DFT results

[r²SCAN] V2Ta4C3N3 (space group P3m1): formation enthalpy = -0.8 eV atom⁻¹
[PBEsol] Mg7NiO8 (space group P4/mmm): formation enthalpy = -2.5 eV atom⁻¹
[rMS-RPBEl] MoAu8 (space group I4/mmm, #139) (remark: doubtful: it includes the strain energy of another functional's geometry): formation enthalpy = 0.2 eV atom⁻¹
[r2SCAN+D3(BJ)] cinnabar (HgS) (space group P3_221, #154) (remark: doubtful): formation enthalpy = -0.3 eV atom⁻¹ [lab value: formation enthalpy -58.2 kJ/mol (α (cinnabar), 298 K)]
[MS-B86bl] Pt2Ag3 (space group R-3m) (remark: doubtful: it includes the strain energy of another functional's geometry): formation enthalpy = 0.0 eV atom⁻¹
[r2SCAN+D3(BJ)] AuCuBi2O2S2 (space group P-4m2, #115): formation enthalpy = -0.7 eV atom⁻¹
[HSE06] AuPb (space group P2_1/m, #11) (remark: doubtful: it includes the strain energy of another functional's geometry): formation enthalpy = -0.1 eV atom⁻¹
[PET-OMat-S (machine-learned potential)] ordered Ta0.8Nb0.2W (space group P4/mmm, #123): formation enthalpy = -0.1 eV atom⁻¹
[LAK] Ca5Au4Pb (space group P4/mmm) (remark: doubtful: it includes the strain energy of another functional's geometry): formation enthalpy = -0.8 eV atom⁻¹
[r²SCAN] Mo2WPd3AlGe2 (space group Pm): formation enthalpy = 0.0 eV atom⁻¹
[MACE-MPA-0 (machine-learned potential)] Nb2BiO6 (space group C2/m): formation enthalpy = -2.4 eV atom⁻¹
[PET-OMAD-S (machine-learned potential)] BaSrHgPb (space group F-43m, #216): formation enthalpy = -0.6 eV atom⁻¹
[LDA] AlZrSc5Sn (space group Amm2) (remark: doubtful: it includes the strain energy of another functional's geometry): formation enthalpy = -0.4 eV atom⁻¹
[MACE-MPA-0 (machine-learned potential)] La3In2Ga (space group P-3m1): formation enthalpy = -0.5 eV atom⁻¹
[r²SCAN] TiLi (space group P4/nmm, #129): formation enthalpy = 0.1 eV atom⁻¹
[optB86b-vdW] TiGeO4 (space group I-4): formation enthalpy = -2.4 eV atom⁻¹